First-principles data

r²SCAN+U+rVV10 run on K3V2Cl7 [I4/mmm] finished: me* (DOS) = 3.2 m_0, effective conduction band density of states (300 K) = 1.5e+20 cm⁻³, separation between the lowest conduction band and the next one of the same spin = 0.00 eV, hole effective mass = 8.6 m_0, valence-band density-of-states effective mass = 16 m_0, valence-band effective DOS at 300 K = 1.6e+21 cm⁻³
r²SCAN+rVV10 run on Na2AgCdBr6 [P1] finished: me* (DOS) = 8.1 m_0, effective conduction band density of states (300 K) = 5.8e+20 cm⁻³, separation between the lowest conduction band and the next one of the same spin = 2.72 eV, hole effective mass = 6.2 m_0, valence-band density-of-states effective mass = 8.0 m_0, valence-band effective DOS at 300 K = 5.7e+20 cm⁻³
r²SCAN run on Rb2Ti(BO3)2 [R-3m] finished: me* (DOS) = 1.8 m_0, effective conduction band density of states (300 K) = 6.3e+19 cm⁻³, ΔE to next CB = 0.46 eV, hole effective mass = 1.7 m_0, valence-band density-of-states effective mass = 3.3 m_0, valence-band effective DOS at 300 K = 1.5e+20 cm⁻³
r²SCAN run on CaGeP2 [C2/c] finished: me* (DOS) = 1.1 m_0, effective conduction band density of states (300 K) = 2.8e+19 cm⁻³, ΔE to next CB = 0.00 eV, hole effective mass = 1.7 m_0, valence-band density-of-states effective mass = 3.2 m_0, valence-band effective DOS at 300 K = 1.4e+20 cm⁻³
r²SCAN+U+rVV10 run on KPbCoBr5 [C2/c] finished: me* (DOS) = 10 m_0, effective conduction band density of states (300 K) = 8e+20 cm⁻³, separation between the lowest conduction band and the next one of the same spin = 0.00 eV, hole effective mass = 2.0 m_0, valence-band density-of-states effective mass = 3.0 m_0, valence-band effective DOS at 300 K = 1.3e+20 cm⁻³
r²SCAN+rVV10 run on C18H20N2S2 [P-1] finished: me* (DOS) = 4.9 m_0, effective conduction band density of states (300 K) = 2.7e+20 cm⁻³, ΔE to next CB = 0.11 eV, hole effective mass = 2.5 m_0, valence-band density-of-states effective mass = 2.4 m_0, valence-band effective DOS at 300 K = 9.4e+19 cm⁻³
r²SCAN+rVV10 run on SrGeSe3 [P21/c] finished: me* (DOS) = 0.29 m_0, effective conduction band density of states (300 K) = 4e+18 cm⁻³, ΔE to next CB = 0.45 eV, hole effective mass = 0.59 m_0, valence-band density-of-states effective mass = 1.3 m_0, valence-band effective DOS at 300 K = 3.6e+19 cm⁻³
r²SCAN+rVV10 run on CuAlSnSe4 [I-4] finished: me* (DOS) = 0.19 m_0, effective conduction band density of states (300 K) = 2.1e+18 cm⁻³, ΔE to next CB = 1.21 eV, hole effective mass = 1.0 m_0, valence-band density-of-states effective mass = 1.4 m_0, valence-band effective DOS at 300 K = 4.2e+19 cm⁻³
r²SCAN+U run on Na3Li3V2F12 [R-3c] finished: me* (DOS) = 26 m_0, effective conduction band density of states (300 K) = 3.3e+21 cm⁻³, separation between the lowest conduction band and the next one of the same spin = 0.00 eV, ΔE from CBM to opposite-spin CBM = 1.24 eV, valence-band density-of-states effective mass = 13 m_0, valence-band effective DOS at 300 K = 1.2e+21 cm⁻³
r²SCAN+rVV10 run on Cs2TlYCl6 [P21/c] finished: me* (DOS) = 1.3 m_0, effective conduction band density of states (300 K) = 3.9e+19 cm⁻³, ΔE to next CB = 0.00 eV, hole effective mass = 1.3 m_0, valence-band density-of-states effective mass = 2.0 m_0, valence-band effective DOS at 300 K = 7.3e+19 cm⁻³
r²SCAN run on Na3Mn2TaSe6 [C2/m] finished: me* (DOS) = 2.2 m_0, effective conduction band density of states (300 K) = 8e+19 cm⁻³, separation between the lowest conduction band and the next one of the same spin = 0.33 eV, hole effective mass = 0.71 m_0, valence-band density-of-states effective mass = 0.70 m_0, valence-band effective DOS at 300 K = 1.5e+19 cm⁻³
r²SCAN run on B2O3 [P212121] finished: me* (DOS) = 0.96 m_0, effective conduction band density of states (300 K) = 2.4e+19 cm⁻³, ΔE to next CB = 0.03 eV, hole effective mass = 5.4 m_0, valence-band density-of-states effective mass = 12 m_0, valence-band effective DOS at 300 K = 9.8e+20 cm⁻³
r²SCAN run on Ce2Te7O17Cl2 [P2/c] finished: me* (DOS) = 41 m_0, effective conduction band density of states (300 K) = 6.6e+21 cm⁻³, ΔE to next CB = 0.00 eV, hole effective mass = 2.4 m_0, valence-band density-of-states effective mass = 3.6 m_0, valence-band effective DOS at 300 K = 1.7e+20 cm⁻³
r²SCAN+rVV10 run on C12H8Ca2O6 [P21/c] finished: me* (DOS) = 11 m_0, effective conduction band density of states (300 K) = 9.4e+20 cm⁻³, ΔE to next CB = 0.00 eV, hole effective mass = 5.1 m_0, valence-band density-of-states effective mass = 7.4 m_0, valence-band effective DOS at 300 K = 5.1e+20 cm⁻³
r²SCAN+rVV10 run on RbLaCdTe3 [Cmcm] finished: me* (DOS) = 0.83 m_0, effective conduction band density of states (300 K) = 1.9e+19 cm⁻³, ΔE to next CB = 0.14 eV, hole effective mass = 0.77 m_0, valence-band density-of-states effective mass = 1.2 m_0, valence-band effective DOS at 300 K = 3.1e+19 cm⁻³
r²SCAN+U+rVV10 run on Fe2TcCl8 [C2/m] finished: me* (DOS) = 10 m_0, effective conduction band density of states (300 K) = 8.5e+20 cm⁻³, separation between the lowest conduction band and the next one of the same spin = 0.02 eV, hole effective mass = 11 m_0, valence-band density-of-states effective mass = 9.6 m_0, valence-band effective DOS at 300 K = 7.4e+20 cm⁻³
r²SCAN run on Na2PdTeO6 [P-31c] finished: me* (DOS) = 3.9 m_0, effective conduction band density of states (300 K) = 1.9e+20 cm⁻³, ΔE to next CB = 0.05 eV, hole effective mass = 5.5 m_0, valence-band density-of-states effective mass = 7.2 m_0, valence-band effective DOS at 300 K = 4.8e+20 cm⁻³
r²SCAN run on CuBF4 [P21/c] finished: me* (DOS) = 1.2 m_0, effective conduction band density of states (300 K) = 3.2e+19 cm⁻³, ΔE to next CB = 0.58 eV, hole effective mass = 38 m_0, valence-band density-of-states effective mass = 17 m_0, valence-band effective DOS at 300 K = 1.8e+21 cm⁻³
r²SCAN run on BiAu3O6 [C2/m] finished: me* (DOS) = 1.0 m_0, effective conduction band density of states (300 K) = 2.6e+19 cm⁻³, ΔE to next CB = 0.90 eV, hole effective mass = 1.4 m_0, valence-band density-of-states effective mass = 2.0 m_0, valence-band effective DOS at 300 K = 6.9e+19 cm⁻³
r²SCAN run on SrCaH2Cl2 [P4mm] finished: me* (DOS) = 0.61 m_0, effective conduction band density of states (300 K) = 1.2e+19 cm⁻³, ΔE to next CB = 0.89 eV, hole effective mass = 7.2 m_0, valence-band density-of-states effective mass = 11 m_0, valence-band effective DOS at 300 K = 9e+20 cm⁻³
r²SCAN+U+rVV10 run on Fe(BF4)3 [P63/m] finished: me* (DOS) = 38 m_0, effective conduction band density of states (300 K) = 5.9e+21 cm⁻³, separation between the lowest conduction band and the next one of the same spin = 0.00 eV, hole effective mass = 32 m_0, valence-band density-of-states effective mass = 13 m_0, valence-band effective DOS at 300 K = 1.1e+21 cm⁻³
r²SCAN+U run on SrCrReO6 [P312] finished: me* (DOS) = 2.3 m_0, effective conduction band density of states (300 K) = 8.6e+19 cm⁻³, separation between the lowest conduction band and the next one of the same spin = 0.13 eV, hole effective mass = 6.3 m_0, valence-band density-of-states effective mass = 9.0 m_0, valence-band effective DOS at 300 K = 6.8e+20 cm⁻³
r²SCAN run on Cs4Rb2Zn2O5 [C2/m] finished: me* (DOS) = 0.40 m_0, effective conduction band density of states (300 K) = 6.4e+18 cm⁻³, ΔE to next CB = 1.22 eV, hole effective mass = 14 m_0, valence-band density-of-states effective mass = 13 m_0, valence-band effective DOS at 300 K = 1.2e+21 cm⁻³
r²SCAN+U run on AgCr(SeO3)2 [Pna21] finished: me* (DOS) = 0.97 m_0, effective conduction band density of states (300 K) = 2.4e+19 cm⁻³, separation between the lowest conduction band and the next one of the same spin = 0.35 eV, hole effective mass = 4.3 m_0, valence-band density-of-states effective mass = 3.7 m_0, valence-band effective DOS at 300 K = 1.8e+20 cm⁻³